Simulation summary

## cubic PtAl2 (Fm-3m), solute Ca atoms, element-rich limits at μi = μi(pure element) or where a vacancy formation energy reaches zero, other compounds neglected
RPBE on r2SCAN geometries results
remark: the same calculation in r2SCAN missed its lab check
Q (V_Al mechanism, equilibrium, Pt-rich, from the most stable site): 1.08 eV
activation energy for Al-vacancy-mediated diffusion at equilibrium under Al-rich conditions, referenced to the most stable site: 2.48 eV

## cubic RhAl (Pm-3m), solute Ru atoms, element-rich limits at μi = μi(pure element) or where a vacancy formation energy reaches zero, other compounds neglected
PBEsol on r2SCAN geometries results
remark: the same calculation in r2SCAN missed its lab check; this route is in doubt
Q (V_Al mechanism, equilibrium, Rh-rich, from the most stable site): 3.34 eV
activation energy for Al-vacancy-mediated diffusion at equilibrium under Al-rich conditions, referenced to the most stable site: 9.14 eV

## cubic ScAl (Pm-3m), solute K atoms, element-rich limits at μi = μi(pure element) or where a vacancy formation energy reaches zero, other compounds neglected
RPBE on r2SCAN geometries results
remark: the same calculation in r2SCAN missed its lab check; this route is in doubt
Q (V_Al mechanism, equilibrium, Sc-rich, from the most stable site): 2.89 eV
activation energy for Al-vacancy-mediated diffusion at equilibrium under Al-rich conditions, referenced to the most stable site: 5.48 eV

## trigonal Ni2Al3 (P-3m1), solute Si atoms, element-rich limits at μi = μi(pure element) or where a vacancy formation energy reaches zero, other compounds neglected
PBEsol on r2SCAN geometries results
remark: the same calculation in r2SCAN missed its lab check
Q (V_Al mechanism, equilibrium, Ni-rich, from the most stable site): 3.00 eV
activation energy for Al-vacancy-mediated diffusion at equilibrium under Al-rich conditions, referenced to the most stable site: 4.04 eV

## cubic AuAl2 (Fm-3m), solute Y atoms, element-rich limits at μi = μi(pure element) or where a vacancy formation energy reaches zero, other compounds neglected
PBEsol on r2SCAN geometries results
remark: the same calculation in r2SCAN missed its lab check; may not be converged with the cell's size; this route is in doubt
Q (V_Al mechanism, equilibrium, Au-rich, from the most stable site): 1.65 eV
activation energy for Al-vacancy-mediated diffusion at equilibrium under Al-rich conditions, referenced to the most stable site: 2.32 eV

## NbAl3 (I4/mmm), dissolved Re, rich limits set by the pure elements or spontaneous vacancies, ignoring other compounds
RPBE on r2SCAN geometries results
remark: the same calculation in r2SCAN missed its lab check; this route is in doubt
Q (V_Al mechanism, equilibrium, Nb-rich, from the most stable site): 2.44 eV
activation energy for Al-vacancy-mediated diffusion at equilibrium under Al-rich conditions, referenced to the most stable site: 5.23 eV

## cubic RuAl (Pm-3m), solute Ir atoms, element-rich limits at μi = μi(pure element) or where a vacancy formation energy reaches zero, other compounds neglected
optB86b-vdW on r2SCAN geometries results
remark: the same calculation in r2SCAN missed its lab check; this route is in doubt
Q (V_Al mechanism, equilibrium, Ru-rich, from the most stable site): 6.99 eV
activation energy for Al-vacancy-mediated diffusion at equilibrium under Al-rich conditions, referenced to the most stable site: 10.76 eV